DFT results

r2SCAN+rVV10 run on C6H8N2 (space group P21/c) finished: band-gap shift per unit pressure = -149 meV/GPa, calculated volume deformation potential of the band gap aV = 1.77 eV, calculated V(∂Eg^dir/∂V) = 1.36 eV, K = 11.9 GPa
r2SCAN with spin–orbit coupling run on RbCu2Br2Cl (space group Cmcm) finished: valence-band spin splitting = 0.00 meV, VB spin-splitting coefficient α = 0.00 eV Å, conduction-electron spin splitting = 0.00 meV, linear spin-splitting coefficient of the conduction band = 0.00 eV Å
DFT (r2SCAN) run on neptunium disilicide (space group I41/amd) finished: Np 6d partial density of states at the Fermi level per eV per Np atom = 0.37, Np 5f partial density of states at the Fermi level per eV per Np atom = 1.03, Si 3p partial density of states at the Fermi level per eV per Si atom = 0.20
hybrid DFT (HSE06) run on RbSrTmBr6 (space group P-31c) (remark: 4f levels left out) finished: calculated smallest direct gap = 5.98 eV